At the PBE level, CdCsSe3Tb [Cmcm] shows an E_form of -1.38 eV atom⁻¹.